DFT results

Task: estimate the DFT (r2SCAN) result for Ba<sub>3</sub>NiRuIrO<sub>9</sub> [P-3m1, #164].
Answer: magnetic moment per atom 0.07 μB/atom

Q: What does DFT (r2SCAN) give for BaPd<sub>3</sub>Hg<sub>2</sub> [P6/mmm, #191]?
A: The formation enthalpy is -0.53 eV atom⁻¹.

Task: estimate the DFT (r2SCAN) result for Al<sub>4</sub>GeC<sub>4</sub>(0001) surface [P6<sub>3</sub>mc, #186].
Answer: surface energy γ 1.15 J/m2

Task: estimate the the study of adsorption in HSE06+D4 (starting from r2SCAN+rVV10's structures) result for the (111) surface of UN2 [Fm-3m].
Answer: E<sub>ads</sub>(H) from HSE06+D4 -1.44 eV